We ran LDA on rhombohedral sodium hexachlorozirconate(IV) (Na₂ZrCl₆) (R3̄) and found that its C13 is 12.37 GPa, its C33 is 32.00 GPa, its C44 is 10.57 GPa and its νH is 0.281.
When orthorhombic Sc₂TiO₅ (Cmc2₁) is calculated with PBEsol, the volume is 12.4 Å^3/atom.
We ran PBEsol on Hf2RhAl3 (R-3m) and found that its bulk modulus B is 150 GPa.
We ran EAM (force field) on PtAg3 (Pm-3m) (-1% biaxial strain in the (111) plane) and found that its volume is 15.8 Å^3/atom.
When rhombohedral Ta₂V₃Cr (R3̄m) is calculated with HSE06, the frequency of the lowest Γ-point optical mode (negative values denote imaginary frequencies) is 170.6 1/cm.
When tetragonal lithium aluminum diselenide (LiAlSe₂) (I4̄2d) is calculated with SOGGA, the mean electronic dielectric constant ε∞ is 5.124, the directionally averaged long-wavelength refractive index is 2.264 and the birefringence Δn (ne − no) is 0.057.
When tetragonal ZrRuCu₂ (P4/mmm) is calculated with vdW-DF-cx, the enthalpy of formation is -0.21 eV atom⁻¹.
When Al4AsSb3 (Amm2) is calculated with PBEsol, the enthalpy of formation is -0.16 eV atom⁻¹.
When RhCo7 (Fm-3m) is calculated with PBEsol, the bulk modulus B is 236 GPa.
We ran HSE06 on NbFe2In (Fm-3m) (+1% biaxial strain in the (110) plane) and found that its volume is 14.2 Å^3/atom.
We ran r2SCAN on tetragonal LaAg₂GeSi (I4mm) ((001) biaxial strain, ε = -1.2%) (remark: without LO-TO splitting) and found that its maximum zone-center phonon frequency (no LO-TO splitting) is 349 1/cm.
When orthorhombic CaAg₂GeS₄ (I222) is calculated with r²SCAN+D3(BJ), the electron band mass is 0.26 m_e.
We ran LDA on CaAlInO4 (P21/m) and found that its enthalpy of formation is -2.75 eV atom⁻¹.
We ran PBEsol on tetragonal AgCuZnSnSe₄ (I4̄) and found that its frequency of the lowest Γ-point optical mode (negative values denote imaginary frequencies) is 41.12 1/cm.
We ran rVV10 on triclinic Bi₂SnSe₅ (P1) and found that its calculated smallest direct gap is 1.059 eV.
We ran PBEsol on rhombohedral SnGe₂Si₃N₈ (R3̄m) and found that its harmonic mean of the directional hole effective masses is 1.142 m_e, its Voigt–Reuss–Hill shear modulus is 182.9 GPa, its Hill-averaged Young's modulus is 439.9 GPa, its C11 is 522.7 GPa and its C12 is 128.5 GPa.